First-principles data

WC run on Al₅PAs₄ in R3̄m, No. 166 finished: density of states within about 0.2 eV of the Fermi level = 0.348 states/eV per atom